- trigonal ThC2 (thorium dicarbide) [No. 152]: r²SCAN+rVV10 density 9.19 g/cm³, energy above competing phases 19 meV/atom, cohesive energy 7.64 eV/atom, states at Fermi level 0.37 per eV per atom [expt.: ThC2 (monoclinic, C2/c): density = 8.96 g/cm³, cohesive energy = 7.35 eV per atom (atomization energy from thermochemical data at 298 K)]
- NaTaTe2 [P63/mmc]: r²SCAN+rVV10 theoretical band gap 0.64 eV